Simulation summary

Q: What does DD-PBE0 on HSE06 geometries give for a N substitutional on O next to a Zn vacancy in wurtzite zinc oxide (charge 0, spin 1/2, about C1 symmetry, nucleus: Zn with 4 O at 1.94 to 2.06 Å, 2.89 Å from the atom with the most spin) (remark: this charge is never the stable one)?
A: The eQV_zz/h (⁶⁷Zn) is 20.8 MHz and the integrated spin magnetization in the atom's Voronoi volume is 0.004 electrons.

Task: estimate the HSE result for an In vacancy in IGZO (InGaZnO$_{4}$) (P2/m) (Ga and Zn ordered in rows, charge -2, spin 1/2, on the In site with 6 O at a mean 2.19 Å, about Cs symmetry, nucleus: Zn with 5 O at 1.96 to 2.21 Å, 2.02 Å from the atom with the most spin).
Answer: eQV_zz/h (⁶⁷Zn) -7.96 MHz, EFG asymmetry (V$_{xx}$ − V$_{yy}$)/V$_{zz}$ 0.43, integrated spin magnetization in the atom's Voronoi volume 0.006 electrons, spin-up minus spin-down s occupation in the atom's PAW sphere -0.004 electrons, p-orbital spin population in the atom's PAW sphere -0.005 electrons and d-orbital spin population in the atom's PAW sphere 0.014 electrons